Computed values

CuNi<sub>5</sub>S<sub>8</sub> in F-43m, #216
functional: DFT-r2SCAN
ε<sub>1</sub> at 633 nm: -2.7
dielectric loss factor ε″ at 633 nm wavelength: 17

PbNbS<sub>2</sub> in P6<sub>3</sub>/mmc, #194
functional: DFT-r2SCAN
ε<sub>2</sub>^inter(3 eV): 11
ε<sub>2</sub>^inter(5 eV): 13